Calculated properties

At the G0W0@ωB97X-D3(BJ)//ωB97X-D3(BJ) level, gaseous WEtCl5 (name: pentachloro(ethyl)tungsten) (remark: not checked against measurements) shows an E_B of occupied level 13 (numbered from the HOMO, degenerate levels grouped) of 15.2 eV, an E_B of occupied level 14 (numbered from the HOMO, degenerate levels grouped) of 16.3 eV, an E_B of occupied level 15 (numbered from the HOMO, degenerate levels grouped) of 20.8 eV, an E_B of occupied level 16 (numbered from the HOMO, degenerate levels grouped) of 24.5 eV, an E_B of occupied level 17 (numbered from the HOMO, degenerate levels grouped) of 24.7 eV and an E_B of occupied level 18 (numbered from the HOMO, degenerate levels grouped) of 25.1 eV.

At the G0W0@ωB97X-D3(BJ)//ωB97X-D3(BJ) level, gaseous HfCl4(C2H4) (name: tetrachloro(ethylene)hafnium) (remark: not checked against measurements) shows an E_B of occupied level 13 (numbered from the HOMO, degenerate levels grouped) of 24.9 eV and an E_B of occupied level 14 (numbered from the HOMO, degenerate levels grouped) of 25.2 eV.

According to G0W0@ωB97X-D3(BJ)//ωB97X-D3(BJ), gaseous SiFI2 (name: fluorodiiodosilyl radical) (remark: not checked against measurements) has an E_B of occupied level 13 (numbered from the HOMO, degenerate levels grouped) of 22.2 eV and an E_B of occupied level 14 (numbered from the HOMO, degenerate levels grouped) of 37.5 eV.

At the G0W0@ωB97X-D3(BJ)//ωB97X-D3(BJ) level, gaseous Ir(MeCp) (name: (methylcyclopentadienyl)iridium) (remark: not checked against measurements) shows an E_B of occupied level 13 (numbered from the HOMO, degenerate levels grouped) of 13.9 eV, an E_B of occupied level 14 (numbered from the HOMO, degenerate levels grouped) of 14.1 eV, an E_B of occupied level 15 (numbered from the HOMO, degenerate levels grouped) of 14.6 eV, an E_B of occupied level 16 (numbered from the HOMO, degenerate levels grouped) of 14.7 eV, an E_B of occupied level 17 (numbered from the HOMO, degenerate levels grouped) of 16.9 eV and an E_B of occupied level 18 (numbered from the HOMO, degenerate levels grouped) of 17.7 eV.

According to G0W0@ωB97X-D3(BJ)//ωB97X-D3(BJ), gaseous Nb(NtBu)Br (name: bromo(tert-butylimido)niobium) (remark: not checked against measurements) has an E_B of occupied level 13 (numbered from the HOMO, degenerate levels grouped) of 15.3 eV, an E_B of occupied level 14 (numbered from the HOMO, degenerate levels grouped) of 17.6 eV, an E_B of occupied level 15 (numbered from the HOMO, degenerate levels grouped) of 22.3 eV, an E_B of occupied level 16 (numbered from the HOMO, degenerate levels grouped) of 22.6 eV, an E_B of occupied level 17 (numbered from the HOMO, degenerate levels grouped) of 22.9 eV and an E_B of occupied level 18 (numbered from the HOMO, degenerate levels grouped) of 26.6 eV.

According to G0W0@ωB97X-D3(BJ)//ωB97X-D3(BJ), gaseous AsH(NEt2)2 (name: bis(diethylamino)arsine) has an E_B of occupied level 13 (numbered from the HOMO, degenerate levels grouped) of 14.7 eV, an E_B of occupied level 14 (numbered from the HOMO, degenerate levels grouped) of 15.6 eV, an E_B of occupied level 15 (numbered from the HOMO, degenerate levels grouped) of 16.0 eV, an E_B of occupied level 16 (numbered from the HOMO, degenerate levels grouped) of 16.4 eV, an E_B of occupied level 17 (numbered from the HOMO, degenerate levels grouped) of 18.2 eV and an E_B of occupied level 18 (numbered from the HOMO, degenerate levels grouped) of 18.7 eV.

According to G0W0@ωB97X-D3(BJ)//ωB97X-D3(BJ), gaseous Co(CO)2(NO)(NMe3) (name: dicarbonyl(nitrosyl)(trimethylamine)cobalt) (remark: not checked against measurements; spin-contaminated) has an E_B of occupied level 13 (numbered from the HOMO, degenerate levels grouped) of 14.5 eV, an E_B of occupied level 14 (numbered from the HOMO, degenerate levels grouped) of 14.6 eV, an E_B of occupied level 15 (numbered from the HOMO, degenerate levels grouped) of 14.8 eV, an E_B of occupied level 16 (numbered from the HOMO, degenerate levels grouped) of 15.1 eV, an E_B of occupied level 17 (numbered from the HOMO, degenerate levels grouped) of 15.4 eV and an E_B of occupied level 18 (numbered from the HOMO, degenerate levels grouped) of 15.7 eV.

According to G0W0@ωB97X-D3(BJ)//ωB97X-D3(BJ), gaseous SbOF2 (name: difluorooxoantimony) (remark: not checked against measurements) has an E_B of occupied level 13 (numbered from the HOMO, degenerate levels grouped) of 19.7 eV, an E_B of occupied level 14 (numbered from the HOMO, degenerate levels grouped) of 29.1 eV, an E_B of occupied level 15 (numbered from the HOMO, degenerate levels grouped) of 31.2 eV and an E_B of occupied level 16 (numbered from the HOMO, degenerate levels grouped) of 36.5 eV.

At the G0W0@ωB97X-D3(BJ)//ωB97X-D3(BJ) level, gaseous RuCl2 (name: ruthenium dichloride) (remark: not checked against measurements) shows an E_B of occupied level 13 (numbered from the HOMO, degenerate levels grouped) of 24.5 eV and an E_B of occupied level 14 (numbered from the HOMO, degenerate levels grouped) of 25.0 eV.

According to G0W0@ωB97X-D3(BJ)//ωB97X-D3(BJ), gaseous SiCl2(SMe) (name: dichloro(methanethiolato)silicon) (remark: not checked against measurements) has an E_B of occupied level 13 (numbered from the HOMO, degenerate levels grouped) of 16.8 eV, an E_B of occupied level 14 (numbered from the HOMO, degenerate levels grouped) of 17.2 eV, an E_B of occupied level 15 (numbered from the HOMO, degenerate levels grouped) of 21.2 eV, an E_B of occupied level 16 (numbered from the HOMO, degenerate levels grouped) of 24.7 eV, an E_B of occupied level 17 (numbered from the HOMO, degenerate levels grouped) of 25.3 eV and an E_B of occupied level 18 (numbered from the HOMO, degenerate levels grouped) of 26.0 eV.

According to G0W0@ωB97X-D3(BJ)//ωB97X-D3(BJ), gaseous TiF2(NMe2)2 (name: bis(dimethylamido)difluorotitanium) (remark: not checked against measurements) has an E_B of occupied level 13 (numbered from the HOMO, degenerate levels grouped) of 15.4 eV, an E_B of occupied level 14 (numbered from the HOMO, degenerate levels grouped) of 15.7 eV, an E_B of occupied level 15 (numbered from the HOMO, degenerate levels grouped) of 15.8 eV, an E_B of occupied level 16 (numbered from the HOMO, degenerate levels grouped) of 16.2 eV, an E_B of occupied level 17 (numbered from the HOMO, degenerate levels grouped) of 20.2 eV and an E_B of occupied level 18 (numbered from the HOMO, degenerate levels grouped) of 23.2 eV.

At the G0W0@ωB97X-D3(BJ)//ωB97X-D3(BJ) level, gaseous WOF4 (name: tetrafluorooxotungsten) (remark: not checked against measurements) shows an E_B of occupied level 13 (numbered from the HOMO, degenerate levels grouped) of 37.8 eV.